DFT results

LiSr2CuBi2 (P-6m2) | PET-MAD-S 1.6 (machine-learned potential) | G_Hill 26.17 GPa | E_VRH 62.98 GPa | single-crystal elastic constant C11 81.38 GPa | single-crystal elastic constant C12 16.83 GPa | single-crystal elastic constant C13 19.86 GPa | single-crystal elastic constant C33 49.44 GPa
orthorhombic Al1 Ba1 Ge1 In2 (Imm2) | DFT-r2SCAN | resistivity ρ at 300 K 37.8 μΩ cm